{"compound": "InAs/In0.5Al0.25Ga0.25As0.5625Sb0.4375 heterojunction, (001) orientation, at the in-plane lattice constant of InAs", "method": "HSE06+SOC", "CBM of In0.5Al0.25Ga0.25As0.5625Sb0.4375 relative to InAs [eV]": 0.571, "VBM of InAs relative to In0.5Al0.25Ga0.25As0.5625Sb0.4375 [eV]": -0.222, "computed bandgap of InAs [eV]": 0.300, "computed bandgap of In0.5Al0.25Ga0.25As0.5625Sb0.4375 [eV]": 0.648}
{"compound": "film of IrO2(100) (P42/mnm) on Pd4S(100) (P-421c)", "method": "r2SCAN+rVV10", "work of separation [J m-2]": 2.23, "minimum atom–atom distance between film and substrate [Å]": 1.99, "Φ(IrO2) − Φ(Pd4S) [eV]": 1.32}